Calculated properties

FePd2Au [R-3m, rhombohedral]; optPBE-vdW; cell volume per atom 16 Å3/atom